{"formula": "LaVNiP2(100) surface", "sg": "No. 119", "case": "film 7.6 angstroms in thickness", "xc": "vdW-DF", "density of states within about 0.2 eV of the Fermi level [states/eV per atom]": 0.557, "spin polarisation near the Fermi level [%]": 41.63, "largest spin moment on one atom [μB]": 2.153}
{"formula": "MnCo2Pt5", "sg": "No. 42", "xc": "MGGAC", "magnetic moment [μB/atom]": 1.2}